- WC-type MoP, T = 300 K: DFT-r2SCAN (remark: metallic, and in good metals electrons carry most of the heat; the lattice part leaves out scattering by electrons, so may be too high) electronic thermal conductivity from the Wiedemann–Franz law at 300 K 66 W m⁻¹ K⁻¹, κL 48 W m⁻¹ K⁻¹, κ_lat without phonon-isotope scattering 56 W m⁻¹ K⁻¹, lattice thermal conductivity κL for 100 nm grains 24 W m⁻¹ K⁻¹, thermal diffusivity of the lattice 20 mm²/s, constant-volume heat capacity 2.43 MJ/(m³ K), heat-capacity-weighted relative anharmonic linewidth (% of phonon frequency) 0.34
- Al₂Se₄O₁₁ (Pc), T = 600 K: DFT-r2SCAN κL 2.0 W m⁻¹ K⁻¹, κ_lat without phonon-isotope scattering 2.0 W m⁻¹ K⁻¹, lattice thermal conductivity κL for 100 nm grains 1.7 W m⁻¹ K⁻¹, thermal diffusivity of the lattice 0.72 mm²/s, constant-volume heat capacity 2.81 MJ/(m³ K), heat-capacity-weighted relative anharmonic linewidth (% of phonon frequency) 4.6